Formula	Space group	Case	Theory	Average volume per atom [Å^3/atom]
Cu1 Dy1 Pb1	P6_3mc	-	r²SCAN	22.6
Cr2AuSe4	Fd-3m	-	GGA-PBEsol	20.5
Bi1 K6 Na6 Sb3	Cm	-	GGA-PBEsol	35.3
Co5 Ti3	Cmmm	[001] axis strained uniaxially by +0.5%	GGA-PBEsol	11.8
Mo5 Ta2	R-3m	-	MS0	16.0
Ba2 Bi1 Se6 Ti1	R-3	-	GGA-PBEsol	28.1
Ag1 Au1 Cu1 In1	F-43m	-	MACE-MPA-0 (machine-learned potential)	17.4
Cr1 Mn1 O6 Sn1	P312	-	MACE-MPA-0 (machine-learned potential)	10.6
O6 Ru1 Ta1 Ti1	P4_2nm	-	SOGGA	10.8
Be1 Hg3 S4	P-43m	-	HSE	22.5
Ca2NiAu3Ga4	P-4m2	+2.4% biaxial strain in the (100) plane	r²SCAN+rVV10	19.3
Pb1 S3 Ti1	Pm-3m	-	DFT-LDA	20.3